Calculated properties

- WMo3SSe7 (P3m1), neutral Mo antisite on the Se site (Mo_Se) (site 3 of 7), 36 atoms/cell: PBEsol total spin magnetic moment of the cell 2 Bohr magnetons, largest on-site spin moment 1.899 Bohr magnetons
- VSn4S3Se7 (P3m1), substitutional In on the Sn site (In_Sn) (site 2 of 4), 1-in-12 replacement: HSE06+D3(BJ) (remark: doubtful: the cells may differ in a second way, such as a distortion that only some of them made, so their differences needn't come from the stated change) total spin magnetic moment of the cell 4.588 Bohr magnetons
- RuAgF6 (P-31c), substitutional Fe on the Ru site (Fe_Ru), 1-in-6 replacement: r²SCAN total spin magnetic moment of the cell 18 Bohr magnetons, largest on-site spin moment 2.991 Bohr magnetons
- Hf2ZrS2Se4 (P3m1), neutral vacant Se site (Va_Se) (site 4 of 4), 36 atoms/cell: rev-vdW-DF2 (remark: doubtful: the moment doesn't fit the electron count, so bands are partly filled on this k-mesh) total spin magnetic moment of the cell 1.446 Bohr magnetons, largest on-site spin moment 0.214 Bohr magnetons
- BaY2O4 (Cmcm), neutral vacant Y site (Va_Y), 28 atoms/cell: r²SCAN+D3(BJ) total spin magnetic moment of the cell 3 Bohr magnetons, largest on-site spin moment 0.830 Bohr magnetons
- MgZn6O7 (R3m), neutral vacant Zn site (Va_Zn) (site 1 of 6), 42 atoms/cell: PBEsol+D3 (remark: doubtful: the moment doesn't fit the electron count, so bands are partly filled on this k-mesh) total spin magnetic moment of the cell 1.881 Bohr magnetons, largest on-site spin moment 0.373 Bohr magnetons
- Mg3CdZn3O7 (Cm), neutral vacant Mg site (Va_Mg) (site 1 of 3), 28 atoms/cell: HSEsol (remark: doubtful: the run may have ended in a false, metastable or unconverged electronic or spin state) total spin magnetic moment of the cell 2 Bohr magnetons
- NaC2O2 (P21/c), neutral vacant Na site (Va_Na), 40 atoms/cell: LDA (remark: doubtful) total spin magnetic moment of the cell 0.414 Bohr magnetons, largest on-site spin moment 0.036 Bohr magnetons
- H8CdCuO4Cl4 (P-1), neutral interstitial Cd (Cd_i), 36 atoms/cell: r²SCAN total spin magnetic moment of the cell 0.001 Bohr magnetons, largest on-site spin moment 0.000 Bohr magnetons
- In2Al3P4Sb (Cm), neutral interstitial P (P_i), 30 atoms/cell: PBEsol total spin magnetic moment of the cell 0.946 Bohr magnetons, largest on-site spin moment 0.173 Bohr magnetons
- LuSi2NbO8 (I-4), neutral vacant Si site (Va_Si) (site 2 of 2), 48 atoms/cell: PBEsol total spin magnetic moment of the cell 4 Bohr magnetons, largest on-site spin moment 0.561 Bohr magnetons
- MgCd2S2Se (Imm2), substitutional Bi on the Se site (Bi_Se), 1-in-5 replacement: PBEsol total spin magnetic moment of the cell 1 Bohr magnetons, largest on-site spin moment 0.256 Bohr magnetons
- Y2ScIn3Se6 (C2/m), substitutional Cd on the In site (Cd_In) (site 2 of 2), 1-in-12 replacement: MS1 (remark: doubtful: the moment doesn't fit the electron count, so bands are partly filled on this k-mesh) total spin magnetic moment of the cell 0.750 Bohr magnetons, largest on-site spin moment 0.212 Bohr magnetons
- ilmenite-type CaSnO3, substitutional Mo on the Sn site (Mo_Sn), 1-in-6 replacement: r²SCAN total spin magnetic moment of the cell 2 Bohr magnetons
- Ga3Al2B3P8 (P222), substitutional Ge on the Ga site (Ge_Ga) (site 2 of 2), 1-in-6 replacement: r²SCAN (remark: doubtful) total spin magnetic moment of the cell 0.184 Bohr magnetons, largest on-site spin moment 0.022 Bohr magnetons
- Fr2TaOCl5 (I4mm), substitutional Te on the Cl site (Te_Cl) (site 2 of 2), 1-in-20 replacement: r²SCAN total spin magnetic moment of the cell 1 Bohr magnetons, largest on-site spin moment 0.529 Bohr magnetons
- BaMgTe2O7 (Ama2), substitutional Na on the Ba site (Na_Ba), 1-in-4 replacement: r²SCAN total spin magnetic moment of the cell 1 Bohr magnetons, largest on-site spin moment 0.194 Bohr magnetons
- PbTi3O7 (P21/m), Sb substituting for Ti (site 3 of 3), 1 in 12: LDA total spin magnetic moment of the cell 0.963 Bohr magnetons, largest on-site spin moment 0.154 Bohr magnetons
- beta-GaN, substitutional Cl on the N site (Cl_N), 1-in-16 replacement: r²SCAN (remark: doubtful) total spin magnetic moment of the cell 0.370 Bohr magnetons, largest on-site spin moment 0.018 Bohr magnetons
- orthorhombic perovskite ScAlO3, substitutional Mn on the Sc site (Mn_Sc), 1-in-8 replacement: PBEsol (remark: doubtful: the cell isn't fully relaxed) total spin magnetic moment of the cell 4 Bohr magnetons, largest on-site spin moment 3.337 Bohr magnetons
- PbI2, Ag substituting for Pb in a sheet, 1 in 12: PBEsol total spin magnetic moment of the cell 1 Bohr magnetons, largest on-site spin moment 0.193 Bohr magnetons
- dreyerite (BiVO4), substitutional Hf on the Bi site (Hf_Bi), 1-in-6 replacement: r²SCAN total spin magnetic moment of the cell 1 Bohr magnetons, largest on-site spin moment 0.317 Bohr magnetons
- HfZrSSe3, neutral vacant Se site (Va_Se) (site 1 of 3) in a sheet, 48 atoms/cell: vdW-DF-C09 (remark: doubtful: the moment doesn't fit the electron count, so bands are partly filled on this k-mesh) total spin magnetic moment of the cell 0.633 Bohr magnetons, largest on-site spin moment 0.055 Bohr magnetons
- LaFeO3 (Imma), substitutional S on the O site (S_O) (5-fold site), with 4.17% sulfur: HSE06 (remark: doubtful: the run may have ended in a false, metastable or unconverged electronic or spin state) total spin magnetic moment of the cell 36 Bohr magnetons, largest on-site spin moment 4.140 Bohr magnetons